Computed values

r2SCAN meta-GGA gives Sr2Rh4SnGe3 (space group P-4m2) an enthalpy of formation of -0.73 eV per atom.